Computed values

When MgAu2Al [P4/mmm] is calculated with DFT (r2SCAN), the volume is 16.8 Å^3/atom.

We ran DFT (r2SCAN) on cubic AlPdRhMg [#216] and found that its plasma frequency is 5.80 eV, its root-mean-square Fermi velocity is 6.81 ×10⁵ m/s and its interconnect figure of merit ρλ is 12.2 ×10⁻¹⁶ Ω m².

We ran DFT (r2SCAN) on tetragonal VHfGe [#129] and found that its abs(C_Q) for V is 0.557 MHz, its highest ν_NQR(V) is 0.119 MHz, its electric field gradient V_zz at Ge is -0.37 ×10²¹ V/m², its (V_xx − V_yy)/V_zz at the Ge site is 0.00, its abs(C_Q) for Ge is 1.77 MHz and its highest ν_NQR(Ge) is 0.294 MHz.

We ran DFT (r2SCAN) on tetragonal BiZnPt5 [#123] and found that its small-sphere absorption in water over the 400–700 nm range is 12 μm²/μm³ and its small-sphere absorption in water over the 700–1350 nm range is 3.1 μm²/μm³.

When triclinic C10H9N3O4 [#2] is calculated with r2SCAN + SOC, the VB spin splitting is 0.00 meV, the valence-band spin-splitting constant is 0.00 eV Å, the spin splitting of the conduction band is 0.00 meV and the conduction-band spin-splitting constant α is 0.00 eV Å.

When orthorhombic RhPdO3 [#65] is calculated with DFT (r2SCAN), the E_f is -0.72 eV per atom.

We ran r2SCAN+U+rVV10 on K2Co(C2O4)2·6H2O [P21/c] and found that its n-type DOS effective mass is 6.6 mₑ, its electron effective density of states (Nc) at 300 K is 4.2e+20 cm⁻³, its gap to the next-higher conduction band in the same spin channel is 0.00 eV, its absolute energy difference between the majority- and minority-spin conduction band edges is 0.01 eV, its m_h is 14 mₑ and its valence-band density-of-states effective mass is 11 mₑ.

When Co5Pt4 [I4/mmm] is calculated with DFT (r2SCAN), the magnitude of the Co spin magnetic moment with spin-orbit coupling is 2.15 μ_B, the magnitude of the Pt spin magnetic moment with spin-orbit coupling is 0.34 μ_B and the total spin magnetization with SOC is 11.51 μB per formula unit.

When tetragonal Ag3SrGe [#107] is calculated with DFT (r2SCAN), the lightness (L*) is 81, the CIE 1976 a* coordinate is -5, the b* is 0.00 and the CIELAB chroma is 5.

We ran DFT (r2SCAN) on tetragonal AgRhCa2C [#123] and found that its NN Rh–C separation is 1.91 Å, its NN Ca–C separation is 2.57 Å and its NN Ca–Ag separation is 3.20 Å.

When monoclinic Pu2ThCeN4 [#10] is calculated with hybrid DFT (HSE06), the computed bandgap is 0.00 eV.

We ran DFT (r2SCAN) on trigonal SnIn2Ag [#164] and found that its average Bader volume per Ag atom is 22.2 Å^3, its average Bader volume per In atom is 25.9 Å^3 and its average Bader volume per Sn atom is 29.1 Å^3.

We ran r2SCAN shifted to the HSE06 gap on monoclinic MoRaN3 [#12] and found that its static refractive index n(0) is 3.05, its electronic part of the relative permittivity (ε_el) is 9.29, its refractive index at a wavelength of 589 nm is 3.18, its birefringence in the long-wavelength limit is 1.021, its optical anisotropy Δn (589 nm) is 1.477 and its energy at which direct absorption first reaches 1 per micrometre is 1.36 eV.

We ran DFT (r2SCAN) on rhombohedral Mn2Hf [#166] and found that its small-sphere absorption in water over the 400–700 nm range is 13 μm²/μm³ and its small-sphere absorption in water over the 700–1350 nm range is 4.6 μm²/μm³.

When orthorhombic SnAu3Y2 [#25] is calculated with DFT (r2SCAN), the E_f is -0.85 eV per atom.

We ran DFT (r2SCAN) on orthorhombic GaSc5 [#65] and found that its modulus of elasticity in shear is 41.1 GPa, its elastic modulus is 101 GPa, its Poisson ratio is 0.23, its crystal density is 3.62 g/cm³, its B is 62.7 GPa and its elastic anisotropy index Aᵁ is 0.62.